Within hybrid DFT (HSE06), the Cu$_{i}$ defect in sinoite (Si$_{2}$ON$_{2}$) is found to have a distance from the Cu atom to its nearest neighbour, N (charge +1) of 2.17 Å and a distance from the Cu atom to its nearest neighbour, O (charge -1) of 2.13 Å. Within DD-RSH-CAM, Cu on Ta's site in Ta3N5 [Cmcm] (on the 8f site with 6 N neighbours at a mean 2.09 Å) is found to have a distance from the Cu atom to its nearest neighbour, N (charge +2) of 1.92 Å, a displacement of the Cu atom from the lattice site (charge +2) of 0.55 Å, a distance from the Cu atom to its nearest neighbour, N (charge +1) of 1.89 Å, a displacement of the Cu atom from the lattice site (charge +1) of 0.52 Å, a distance from the Cu atom to its nearest neighbour, N (charge -3) of 1.98 Å and a displacement of the Cu atom from the lattice site (charge -3) of 0.15 Å.